First-principles data

When Ir growth on Ir(111) by thermal ALD with Ir(C2H4)2Cp–O<sub>2</sub>–H<sub>2</sub> cycles (doses: 10 Pa for 2 s then 100 Pa for 10 s then 100 Pa for 10 s, with 5 s purges) is calculated with a mean-field microkinetic model on r²SCAN+rVV10//rev-vdW-DF2 (worse than guessing on published processes) (remark: this model missed its lab check; the model has no sink for the precursor's carbon, so any that stays limits growth; no growth of Ir; that may be false, as this functional puts deposition too far uphill), the net Ir growth per cycle (100 °C) is 0.00 atoms/nm².
When the Ir(Me-amd)(CO)<sub>2</sub>/purge/SiH<sub>3</sub>CH<sub>3</sub>/purge thermal ALD process for IrSi on IrSi(011) (Si termination, axes b < a < c) (doses: 10 Pa for 2 s then 100 Pa for 10 s, with 5 s purges, Me-amd: N,N'-dimethylacetamidinate) is calculated with a mean-field microkinetic model on RPBE//rev-vdW-DF2 (worse than guessing on published processes) (remark: this model missed its lab check; growth from the precursor alone may be false; the precursor already loosens a ligand as it lands; the model has no sink for the precursor's carbon, so any that stays limits growth; unlimited, CVD-like growth from an endless supply of gas, with solid C favoured), the net Ir growth per cycle (300 °C) is 2.0 atoms/nm², the net Si growth per cycle (300 °C) is 2.2 atoms/nm², the net Ir growth per cycle (400 °C) is 27 atoms/nm² and the net Si growth per cycle (400 °C) is 38 atoms/nm².